DFT results

Mg2N2Zr in P-3m1, #164, -2% [0001] uniaxial strain; LDA (VWN); calculated E_gap 0.0 eV
NbMoSi2 in Imm2; PBEsol; calculated E_gap 0.0 eV
ILi2O6Y in R-3, #148, at p = 4 GPa; HSE12+SOC; calculated E_gap 5.7 eV
In6O12W in R-3, #148, under biaxial strain of +1.5% in the (0001) plane; B3LYP; calculated E_gap 3.9 eV